| compound | space group | case | functional | remark | net magnetic moment [μB per atom] |
|---|---|---|---|---|---|
| Co2Pt3Ni | P-3m1 | - | DFT (r2SCAN) | - | 0.95 |
| Au1 Ni2 Zn1 | P4/mmm | - | DFT (PBEsol) | - | 0.13 |
| In5 Sc4 Ti1 | P4/mmm | (110)-oriented surface, 4.4 Å thick layer | DFT (LDA) | - | 0.12 |
| Co1 Fe1 Pd2 | I4/mmm | (100)-oriented surface, 7.5 Å thick layer | hybrid DFT (HSE06) | doubtful: the cells may be in different spin or electronic states, so their differences needn't come from the stated change | 1.54 |